With PBE+D3(BJ), we obtain for orthorhombic Sn2S3Se (Pmc21) (+1.2% uniaxial strain along [010]) a longest S–neighbour distance in the first coordination sphere of 2.616 Å and an average Poisson strain of -0.318 %.
With PBE+D3(BJ), we obtain for orthorhombic VW2NbS8 (Pmm2) (-0.8% biaxial strain in the (010) plane) a longest S–neighbour distance in the first coordination sphere of 2.432 Å and an out-of-plane strain ε_⊥ for the (010) orientation of 0.198 %.
Calculations on NiPS3 (C2/m) (+1% uniaxial strain along [100]) with PBE+D3(BJ) (remark: not the ground state) yield a longest S–neighbour distance in the first coordination sphere of 2.056 Å and an average Poisson strain of -0.231 %.
With DFT (PBE), we obtain for orthorhombic Rb2PtS2 (Immm) (-1.5% biaxial strain in the (001) plane) a longest S–neighbour distance in the first coordination sphere of 2.380 Å and an out-of-plane strain ε_⊥ for the (001) orientation of 0.829 %.
With DFT (PBE), we obtain for orthorhombic Ag2Cu2OS (Cmm2) (-2% uniaxial strain along [100]) a longest S–neighbour distance in the first coordination sphere of 2.360 Å and an average Poisson strain of 0.827 %.
Calculations on SnPb3S4 (Cmmm) (at 2 GPa) with DFT (PBEsol) yield a longest S–neighbour distance in the first coordination sphere of 2.938 Å and a volume change of -3.096 %.
With DFT (PBE), we obtain for orthorhombic CdZnSSe (Pmm2) a longest S–neighbour distance in the first coordination sphere of 2.567 Å.
With DFT (PBE), we obtain for marcasite iron disulfide (+1.6% uniaxial strain along [001]) a longest S–neighbour distance in the first coordination sphere of 2.262 Å and an average Poisson strain of -0.335 %.
Calculations on orthorhombic Zn3S2Se (C222) (+2.4% uniaxial strain along [010]) with DFT (PBE) yield a longest S–neighbour distance in the first coordination sphere of 2.432 Å and an average Poisson strain of -0.619 %.
With r2SCAN meta-GGA, we obtain for monoclinic Cd3HgZn2S6 (Cm) (-1.2% uniaxial strain along [100]) a longest S–neighbour distance in the first coordination sphere of 2.588 Å and an average Poisson strain of 0.454 %.
Calculations on monoclinic VMo3Te2S6 (Pm) (+0.8% uniaxial strain along [100]) with r²SCAN+D3(BJ) yield a longest S–neighbour distance in the first coordination sphere of 2.569 Å and an average Poisson strain of -0.238 %.
Calculations on monoclinic Pd2Se3S (Pc) (at 3 GPa) with rev-vdW-DF2 yield a longest S–neighbour distance in the first coordination sphere of 2.525 Å and a volume change of -8.470 %.
Calculations on orthorhombic copper zinc silicon sulfide (-2.4% biaxial strain in the (001) plane) with DFT (PBEsol) yield a longest S–neighbour distance in the first coordination sphere of 2.318 Å and an out-of-plane strain ε_⊥ for the (001) orientation of 1.618 %.
With DFT (PBEsol), we obtain for orthorhombic FeSeS (Pmn21) (+1.2% biaxial strain in the (100) plane) a longest S–neighbour distance in the first coordination sphere of 2.445 Å and an out-of-plane strain ε_⊥ for the (100) orientation of -0.668 %.
With DFT (PBEsol), we obtain for orthorhombic InSbS4 (Cmmm) a longest S–neighbour distance in the first coordination sphere of 2.714 Å.
Calculations on AgGaSeS (I212121) with r2SCAN meta-GGA yield a longest S–neighbour distance in the first coordination sphere of 2.547 Å.